Computed values

HISS predicts that the rhombohedral InSbTe2 (10-10) surface (R-3m) (6.4 Å thick) has a calculated electronic band gap of 0.47 eV.
HSE06 predicts that the monoclinic MgHgS2 (010) surface (Cm) (9.4 Å thick) (remark: doubtful: the cell's symmetry or starting geometry may have kept it from a lower structure) has a calculated electronic band gap of 2.34 eV.